Formula & Symmetry & Case & Theory & DOS near E$_{F}$ (about ±0.2 eV) [states/eV per atom] \\
\hline
tetragonal ScSnTe & P4/nmm & at 1 gigapascals & DFT (LDA) & 0.487 \\
TiPtHg & P4/nmm & on the lattice of TiPtAu & DFT-PBEsol & 0.930 \\